First-principles data

α-cristobalite SiO2(101) with 2.4 OSiMe3 and 2.4 OH per nm², etch step (*O)Si(CH3)3 + HF(g) + H2O(g) → (*O)SiF(CH3)2 + CH4(g) + H2O(g) (HF replacing CH3, with H2O as the proton's relay), 1.63 nm² cell by transition-state theory on r²SCAN+rVV10 (remark: this method missed its lab check on barriers; a higher saddle may lie on the way) => log10 of the rate constant (s⁻¹) from the adsorbed state at 25 °C -27.7, log10 of the rate constant (s⁻¹) from the adsorbed state at 250 °C -10.6, log10 of the rate constant (s⁻¹) from the adsorbed state at 600 °C -1.5